chalcopyrite zinc silicon nitride was studied in SCAN (remark: doubtful: it includes the strain energy of another functional's geometry), where its E_form equals -0.99 eV atom⁻¹.
TaNiB (tantalum nickel boride) (Cmcm) was studied in r2SCAN meta-GGA, where its E_form equals -0.64 eV atom⁻¹.
SrCaIr2Fe2Si4 (C222) was studied in MS-B86bl (remark: doubtful: it includes the strain energy of another functional's geometry), where its E_form equals -0.53 eV atom⁻¹.
Within PET-MAD-S 1.6 (machine-learned potential), TiIrGe (titanium iridium germanide) (F4̄3m) is found to have an E_form of -0.75 eV atom⁻¹.
Within vdW-DF2, Ta4AuIn3 (P4/mmm) is found to have an E_form of 0.34 eV atom⁻¹.
Within HSE06 hybrid DFT, ordered Ta₁.₅Nb₀.₅Ni (Fmm2) is found to have an E_form of -0.20 eV atom⁻¹.
Within N12, Y₂AgCu intermetallic (P4/mmm) is found to have an E_form of -0.19 eV atom⁻¹.
HfRuSi (hafnium ruthenium silicide) (Pnma) was studied in BEEF-vdW, where its E_form equals -0.89 eV atom⁻¹.
Within DFT-LDA, SbAlSe₃ (R3m) is found to have an E_form of -0.51 eV atom⁻¹.
Within DFT (PBEsol), InSnIBr₂ (C2/m) is found to have an E_form of -0.76 eV atom⁻¹.
Within DFT (PBEsol), Fe₂AlGe (iron aluminum germanide) (P4/mmm) is found to have an E_form of -0.30 eV atom⁻¹.
Within optB88-vdW, TiTa₃Si₂ (titanium tantalum silicide) (Fmm2) (remark: doubtful: it includes the strain energy of another functional's geometry) is found to have an E_form of -0.52 eV atom⁻¹.
Within HSE06 hybrid DFT, WSiGe (P3212) is found to have an E_form of -0.04 eV atom⁻¹.
α-TiAu was studied in DFT-LDA (remark: doubtful: it includes the strain energy of another functional's geometry), where its E_form equals -0.50 eV atom⁻¹.
SrCr₂Sb₂ (strontium chromium antimonide) (P3̄m1) was studied in r2SCAN meta-GGA, where its E_form equals -0.46 eV atom⁻¹.
Within r2SCAN+D4, strontium gallate (P2₁) (remark: doubtful: it includes the strain energy of another functional's geometry) is found to have an E_form of -2.48 eV atom⁻¹.
Within HSE06 hybrid DFT, Ag2CdSiS4 (I-42m) is found to have an E_form of -0.57 eV atom⁻¹.
Within DFT (PBEsol), AuCu₅ intermetallic (P6̄2m) is found to have an E_form of 0.00 eV atom⁻¹.
Y2Ni2Te (P-6m2) was studied in DFT (PBEsol), where its E_form equals -0.80 eV atom⁻¹.
Within r2SCAN meta-GGA, CaPdGaGe (calcium palladium gallium germanide) (R3m) is found to have an E_form of -0.62 eV atom⁻¹.
Hf₂FeCu intermetallic (Fm3̄m) was studied in r2SCAN meta-GGA, where its E_form equals -0.12 eV atom⁻¹.
La2AlCd (P4/mmm) was studied in r2SCAN meta-GGA, where its E_form equals -0.39 eV atom⁻¹.
CuGaBr₄ (copper gallium bromide) (I4̄) was studied in r2SCAN meta-GGA, where its E_form equals -0.91 eV atom⁻¹.
ZrSi₂C₃ (Pmm2) was studied in PET-MAD-S 1.6 (machine-learned potential), where its E_form equals -0.10 eV atom⁻¹.